compound, symmetry, case, functional, remark, result
Zn2Hg3STe4, #8, -, r²SCAN, doubtful: the gap is so narrow that the bands may be inverted, hole mass (harmonic mean over directions) 0.070 m_e
PdSc3O, #140, -, HISS, -, density of states within about 0.2 eV of the Fermi level 0.508 states/eV per atom
BiAgCa, #216, -, PBEsol, -, shear modulus (Hill average) 25.14 GPa; Young's modulus (Hill average) 64.74 GPa; elastic constant C11 77.33 GPa; elastic constant C12 37.60 GPa; elastic constant C44 29.42 GPa; Poisson's ratio (Hill average) 0.288
MoCaSe4, #88, -, PET-OMat-S (machine-learned potential), -, bulk modulus 32 GPa
Y6Zn3AlGa2, Immm, -, r²SCAN, -, density of states within about 0.4 eV of the Fermi level 0.561 states/eV per atom
Sr2SeF2, #139, -, PBEsol, -, elastic Debye temperature 277.5 K
Au2Cu2SnSb, I4mm, -, r²SCAN+rVV10, -, calculated band gap 0.0 eV
PbCdAg2S2Se2, #42, -, LDA, -, volume 25 Å³/atom
SrLiNaBr4, #8, -, optB88-vdW, -, mean electron mass 0.34 m_e
GaZnSrN, #129, -, PET-MAD-S 1.6 (machine-learned potential), -, shear modulus (Hill average) 35.76 GPa; Young's modulus (Hill average) 91.94 GPa; elastic constant C11 103.5 GPa; elastic constant C12 51.09 GPa; elastic constant C13 49.32 GPa; elastic constant C33 142.9 GPa
Bi2In5YO14, #12, -, SevenNet-0 (machine-learned potential), -, volume 14 Å³/atom
BiCuAg, #107, cell parameters taken from AgCuIn, r²SCAN, doubtful: it relaxed to a cell whose proportions differ from the given one's by over 8%; without LO-TO splitting, top optical phonon 184 cm-1
ZnCdSeTe, #24, at 2 gigapascals, HSE06, -, lowest optical phonon at the zone centre (negative if imaginary) 44.72 cm⁻¹
RuLaBa2O6, #148, uniaxial strain ∥ [11-20]: -2%, r²SCAN, not the ground state, lowest optical phonon at the zone centre (negative if imaginary) 54.65 cm⁻¹
BaSr3O4, Pm-3m, "+2% biaxial strain in the (001) plane, other dimensions held", HSE06, -, lowest optical phonon at the zone centre (negative if imaginary) 73.39 cm⁻¹
ordered Ge0.25Sn0.75O2, #47, -, PBEsol, -, volume 12 Å³/atom